First-principles data

compound & space group & case & theory & remark & result \\
\hline
ordered In0.2Ga0.8P & R3m, #160 & (11-20) slab, 3.9-Å-thick slab & DFT (r2SCAN) & doubtful: it includes the strain energy of another functional's geometry & surface energy σ 0.6 J/m^2 \\
intermetallic Mg5LaY2 & I4/mmm, #139 & (100) slab, 7.9-Å-thick slab & HISS & - & calculated band gap Eg 0.0 eV \\
ScRuPb2O6 (scandium ruthenium lead oxide) & P21/c, #14 & neutral Sc antisite on the Pb site (ScPb), 40-site supercell & DFT (LDA) & not the ground state & average DOS within approximately ±0.4 eV of the Fermi level 0.414 states/eV per atom; electron spin polarization in an energy window around EF -9.31 %; net magnetic moment of the simulation cell (spin only) 8.434 μ_B; largest on-site spin moment 1.316 μ_B \\
Ba2ScO4 & I4/mmm & (001) surface, 13.2 Å film & hybrid DFT (HSE06) & - & workfunction 4.8 eV \\
intermetallic YRhBi2 & P4/nmm, #129 & neutral Rh vacancy (VRh), 32-site supercell & BEEF-vdW & - & average DOS within approximately ±0.4 eV of the Fermi level 0.641 states/eV per atom \\
In2Ga4As5Sb & C2, #5 & neutral Ga vacancy (VGa) (next to 3 As and 1 Sb), 24-site supercell & hybrid DFT (HSE06) & - & calculated gap between the highest occupied and lowest unoccupied levels 0.000 eV \\
ZnCd2Te3 (zinc cadmium telluride) & Cmc21, #36 & - & DFT-PBEsol & - & formation energy from the elements -0.4 eV/atom \\
Sc2BiS (scandium bismuth sulfide) & R-3m, #166 & - & DFT (r2SCAN) & - & a 3.902 Å; lattice parameter c 19.97 Å \\
PtCu3 & Pm-3m & Na substituting for Pt, 12.5% Na & TM & - & average DOS within approximately ±0.4 eV of the Fermi level 0.398 states/eV per atom \\
intermetallic MgYCu & P-62m, #189 & - & DFT (r2SCAN) & - & bulk modulus K 63 GPa \\
PuOI & P4/nmm, #129 & 2D slab, N = 2 layers & rev-vdW-DF2 & doubtful & average DOS within approximately ±0.2 eV of the Fermi level 2.047 states/eV per atom; electron spin polarization in an energy window around EF 100 % \\
Pb3Sn2S2Te3 & Cm & (010) surface, 8.7 Å film & rev-vdW-DF2 & - & VBM depth below vacuum 4.7 eV \\